Simulation summary

With r²SCAN, we obtain for Mo2FeGaN (space group P4/mmm) a real dielectric function ε_1(633 nm) of 3.8 and an imaginary part of the relative permittivity at 633 nm of 28.